Computed values

aurous bromide (AuBr), isolated sheet | PBEsol | E_vac − E_VBM: 5.21 eV
Mg2Mn2N in Cmmm, Cd substituting for Mn (12-fold site), 1 in 12 | r2SCAN+rVV10 | density of electronic states g(E) within roughly 0.4 eV on either side of the Fermi level: 0.426 states/eV per atom | spin polarization ratio near the Fermi energy: -7.11 % | total magnetic moment per cell: 4.351 μB | maximum atom-resolved spin moment: 4.095 μB
TiFe, slab model of the (110) surface, about 12 Å thick, with Cr for the outermost Fe | AM05 | electron work function: 4.41 eV
NiCu in Pm-3m, (110) surface plane, 11.8 Å film | PBEsol | maximum atom-resolved spin moment: 0.365 μB
CsGaTe2 in C2/c | PBE0 | calculated maximum gap around the Fermi energy: 2.973 eV | calculated E_LUMO − E_HOMO: 2.973 eV
Sc2VN3 in P-3m1 | PET-OMat-S (machine-learned potential) (remark: without LO-TO splitting) | maximum zone-center phonon frequency (no LO-TO splitting): 621 1/cm
ordered Si0.875Ge0.125 in P-43m | WC | vt (polycrystal): 4.669 km s⁻¹ | Debye temperature ΘD from the average sound velocity: 560.5 K
SrZn2Ag in P4/mmm, (110) surface, 7.3 Å film | r2SCAN | density of electronic states g(E) within roughly 0.2 eV on either side of the Fermi level: 0.577 states/eV per atom
tetragonal plumbous oxide, isolated sheet, 1 layer | LDA | electron affinity (EA): 2.36 eV
monoclinic lithium metaborate, neutral point defect V_O (4-fold site), 32-atom cell, from the pure elements | WC (remark: doubtful: it includes the strain energy of another functional's geometry) | formation energy E_f: 6.54 eV
In3P2As in Pm | PBEsol | a-axis length: 7.284 Å | cell parameter along the b axis: 4.206 Å | c-axis lattice parameter: 10.30 Å | crystallographic density Dx: 5.065 g/cc | mean nearest-neighbour (NN) spacing: 2.558 Å | lattice angle β of the conventional cell: 90.03 deg
ordered ZrS1.5Se0.5 in P3m1 | PBE+D3(BJ) | a-axis length: 3.572 Å | c-axis lattice parameter: 12.09 Å
rock-salt ZrN in Fm-3m, (110) surface, 19.3 Å film | PBE | calculated band gap: 0.00 eV; vs measured: bulk ZrN (NaCl type, Fm-3m): band gap 0 eV (a metal, no gap)
Bi2Ti4O11 in C2/m, Sn substituting for Bi, 1 in 4 | HSEsol | calculated E_LUMO − E_HOMO: 1.445 eV | total magnetic moment per cell: 1 μB | maximum atom-resolved spin moment: 0.128 μB
tin(IV) oxide (SnO2), slab model of the (001) surface, about 8 Å thick, with S for the outermost O | PBEsol | E_vac − E_VBM: 6.59 eV
indium metal (In), slab model of the (001) surface, about 13 Å thick, with Ti for the outermost In | PBEsol | magnetic moment per atom: 0.42 μB/atom